Simulation summary

crystal; system; functional; remark; result
gaseous BeCl2; name: beryllium dichloride; binary-encounter-Bethe (BEB) theory on G0W0 levels//ωB97X-D3(BJ); this method missed its lab check; peak total electron-impact ionization cross section 8.24 Å²
gaseous Ge(OEt)4; name: tetraethoxygermane; binary-encounter-Bethe (BEB) theory on G0W0 levels//ωB97X-D3(BJ); this method missed its lab check; peak total electron-impact ionization cross section 33.5 Å²
gaseous SiH2I; name: iodosilyl radical; binary-encounter-Bethe (BEB) theory on G0W0 levels//ωB97X-D3(BJ); this method missed its lab check; peak total electron-impact ionization cross section 10.2 Å²
gaseous AlMe(NHtBu); name: (tert-butylamido)(methyl)aluminium; binary-encounter-Bethe (BEB) theory on G0W0 levels//ωB97X-D3(BJ); this method missed its lab check; peak total electron-impact ionization cross section 21.3 Å²
gaseous W(O)Et4; name: tetraethyloxotungsten; binary-encounter-Bethe (BEB) theory on G0W0 levels//ωB97X-D3(BJ); not checked against measurements; "peak total electron-impact ionization cross section 32.6 Å²; electron energy at the peak of the ionization cross section 72 eV"
gaseous Mo(cod)(CO)3; name: tricarbonyl(1,5-cyclooctadiene)molybdenum; binary-encounter-Bethe (BEB) theory on G0W0 levels//ωB97X-D3(BJ); not checked against measurements; "peak total electron-impact ionization cross section 37.4 Å²; electron energy at the peak of the ionization cross section 76 eV"
gaseous CH2(SiMe3)2; name: bis(trimethylsilyl)methane; binary-encounter-Bethe (BEB) theory on G0W0 levels//ωB97X-D3(BJ); this method missed its lab check; peak total electron-impact ionization cross section 29.6 Å²
gaseous LaCl2(NEt2); name: dichloro(diethylamido)lanthanum; binary-encounter-Bethe (BEB) theory on G0W0 levels//ωB97X-D3(BJ); not checked against measurements; "peak total electron-impact ionization cross section 27.1 Å²; electron energy at the peak of the ionization cross section 70 eV"